Calculated properties

bare amorphous HfO2, ligand transfer O* + Hacnac → O-H* + acnac* (acnac = 4-iminopent-2-en-2-olate), which hands acnac to a top Hf atom (originally bonded to 5 O), 1.19 nm² cell by r²SCAN+rVV10 (remark: one patch of a glass that a learned potential made) -> r(O-Hf) at the TS, bond formed 1.99 Å, r(H-O) at the TS, bond formed 1.15 Å, r(H-N) at the TS, bond broken 1.32 Å, lower bound on the barrier's imaginary frequency along the reaction coordinate at the transition state 166 cm-1